Compound; Case; Functional; ΔE_mix vs. isostructural 2D PdNb2S6 and 2D PdTa2S6 [meV/atom]
PdTaNbS6; sheet; PET-OMAD-S (machine-learned potential); -0.850